Computed values

crystal; system; method; remark; net Pt GPC at 400 °C [atoms/nm²]
two-step platinum thermal ALD on a Pt(111) substrate with a Pt(CH3)2(COD)–NH3 pulse sequence; doses: 10 Pa for 2 s then 100 Pa for 10 s, with 5 s purges, cod: 1,5-cyclooctadiene; a mean-field microkinetic model on optB88-vdW//rev-vdW-DF2 (worse than guessing on published processes); "this model missed its lab check; the precursor already loosens a ligand as it lands; the model has no sink for the precursor's carbon, so any that stays limits growth; self-limited growth, with solid C favoured"; 2.2